DFT results

rhombohedral Sc6S7 (scandium sulfide) in R-3 was studied in r²SCAN+rVV10, where its volume per atom equals 19.0 Å^3/atom.
Within r²SCAN+rVV10, monoclinic CaHgTe2 (calcium mercury telluride) in C2/m is found to have a volume per atom of 33.5 Å^3/atom.
Within r2SCAN, tetragonal Ru3Al2Si2 (ruthenium aluminum silicide) in I4/mmm is found to have a calculated energy gap of 0.00 eV.
Within r²SCAN+rVV10, a (010)-oriented orthorhombic silicon disulfide surface in Ibam is found to have an E_surf of 0.13 J/m2.
Within HSEsol, cubic ordered Mg0.75Zn0.25Se in P-43m is found to have a volume per atom of 25.0 Å^3/atom.
Within r2SCAN, monoclinic NaP3Si2 in C2/c is found to have a volume per atom of 20.7 Å^3/atom.
monoclinic CaGa2Li2N4Sr in P21/c was studied in r²SCAN+U ΔSCF, scaled to measurement, where its estimated lowest 4f→5d absorption energy of Ce³⁺ equals 2.21 eV.
rhombohedral CaCdSe2 (calcium cadmium selenide) in R-3m was studied in r²SCAN+rVV10, where its ρ equals 5.32 g cm⁻³, its energy above the convex hull of competing phases equals 56 meV per atom and its cohesion energy equals 3.71 eV per atom.
Within RPBE against the same mixture relaxed again, BaLaMg4Cu18 in P-6m2 (compare: mixture) is found to have a RPBE formation energy with respect to the mixture of competing phases of 18 meV per atom.
Fe7Cu6Si3 in P4/mmm was studied in r2SCAN, where its ρ equals 7.80 g cm⁻³, its cohesion energy equals 4.49 eV per atom and its density of states at the Fermi level equals 0.36 per eV per atom.
Within an optimally tuned hybrid with spin-orbit coupling, triclinic Al2Ca2Cd15O32Si6 in P-1 is found to have a calculated energy gap of 4.22 eV.
orthorhombic Mn-Pt compound MnPt5 in Cmmm was studied in r2SCAN, where its volume per atom equals 15.1 Å^3/atom.
Within HSE06, orthorhombic YAl3C3 (yttrium aluminum carbide) in Pnma is found to have a calculated energy gap of 0.77 eV.
Within r2SCAN, rhombohedral C2LiS2Ta3 in R-3m is found to have a modulus of elasticity in shear of 116 GPa and an elastic modulus (E) of 281 GPa.
Within PBEsol, Y5Ag2Bi in I4/mcm is found to have a bulk modulus of 62 GPa.
Within r2SCAN, ZrCrGe in Pnma is found to have a volume per atom of 17.2 Å^3/atom.